Calculated properties

Crystal & Functional & Remark & D(0 K) [eV] \\
\hline
gas-phase dissociation BCl3(OMe2)⁺ → BCl2(OMe2) + Cl⁺ & ωB97M-V//ωB97X-D3(BJ) & not checked against measurements & 8.21 \\